{"formula": "wurtzite GaN", "case": "Li-Li pair (Li_Ga–Li_i), charge +1, spin 1, about Cs symmetry, nucleus: Ga with 4 N at 1.93 to 1.94 Å, 1.94 Å from the atom with the most spin", "xc": "PBEsol on HSE06 geometries", "⁶⁹Ga quadrupole coupling constant [MHz]": 9.93, "atomic spin population (Voronoi partitioning) [electrons]": -0.002}